{"formula": "3-atom Fe cluster on hydroxylated monoclinic HfO2(-111), with 2.3 terminal OH and 2.3 bridging OH per nm²", "xc": "r2SCAN+rVV10", "remark": "this method missed its lab check; reactions weren't searched for, so a lower one may exist", "energy of the configuration with broken surface bonds relative to the lowest-energy intact one [eV]": -1.07}
{"formula": "a 3-atom Ta cluster on β-Si3N4(10-10) with 4.5 NH2 and 4.5 NH per nm²", "xc": "r2SCAN+rVV10", "remark": "this method missed its lab check; reactions weren't searched for, so a lower one may exist", "energy of the configuration with broken surface bonds relative to the lowest-energy intact one [eV]": -1.73}
{"formula": "6-atom W nanocluster on the (101) face of α-cristobalite SiO2 carrying 2.4 Me3SiO groups/nm² and 2.4 OH groups/nm²", "xc": "r2SCAN+rVV10", "remark": "this method missed its lab check; reactions weren't searched for, so a lower one may exist", "energy of the configuration with broken surface bonds relative to the lowest-energy intact one [eV]": -3.35}
{"formula": "Ni_6/θ-TaN(0001):NH (1 ML, on the next N sites)", "xc": "DFT-PBEsol", "remark": "an idealized termination; the same calculation in r2SCAN+rVV10 missed its lab check; reactions weren't searched for, so a lower one may exist", "energy of the configuration with broken surface bonds relative to the lowest-energy intact one [eV]": -3.13}
{"formula": "cluster of 6 Pt atoms on W(110) precovered with 0.5 ML of O at threefold sites in a (2×1) pattern", "xc": "r2SCAN+rVV10", "remark": "this method missed its lab check; reactions weren't searched for, so a lower one may exist", "energy of the configuration with broken surface bonds relative to the lowest-energy intact one [eV]": -4.63}